First-principles data

Q: What does r2SCAN+rVV10 give for a neutral tungsten-site vacancy in NbWCrMn (space group F4̄3m) (32-atom supercell, elemental reference states) (remark: doubtful: it includes the strain energy of another functional's geometry)?
A: The E_form is 4.11 eV.

Task: estimate the rev-vdW-DF2 result for In3Te4 (space group R-3m).
Answer: density of states within about 0.4 eV of the Fermi energy 0.268 states/eV per atom